DFT results

compound  case  theory  remark  log10 of the net rate per site in s⁻¹ at 150 °C, ignoring competing reactions  log10 of the net rate per site in s⁻¹ at 250 °C, ignoring competing reactions  log10 of the net rate per site in s⁻¹ at 350 °C, ignoring competing reactions
amorphous SiO$_{2}$ surface bearing 4.1 OH groups per nm²  reaction O-H* + Ru(cymene)(chd) → O-Ru(cymene)(chd·H)* (Ru(cymene)(chd) = (1,3-cyclohexadiene)(p-cymene)ruthenium) at a full inhibitor layer of acetic acid (bound by AcOH + OH* → C2H3O2* + H2O; 3.4 per nm²), less one molecule per cell,, 1.45 nm² cell, gas at 10 Pa  transition-state theory on optB88-vdW//r2SCAN+rVV10  not checked against measurements; an unconfirmed saddle; one patch of a glass that a learned potential made; the product can fall back, so it assumes a further step that takes 1 s; the slab has a lower form; with estimated vibrations  -9.7  -11.0  -11.8
amorphous Si$_{3}$N$_{4}$, surface groups: 4.3 NH$_{2}$/nm² + 4.3 NH/nm²  reaction Mo(CO)6 → MoC6O6(NH2)* (in which the surface's Si-N bond parts, with what it took from the surface in brackets) at a full inhibitor layer of methanesulfonic acid (bound by MeSO3H + NH2* → CH3SO3* + NH3; 3.4 per nm²), less one molecule per cell,, 1.16 nm² cell, gas at 10 Pa  transition-state theory on HSE06-D3(BJ)//r2SCAN+rVV10  not checked against measurements; its edge-sharing tetrahedra may be unusually reactive; one patch of a glass that a learned potential made; the product can fall back, so it assumes a further step that takes 1 s; the slab has a lower form; with estimated vibrations  -16.5  -15.1  -14.8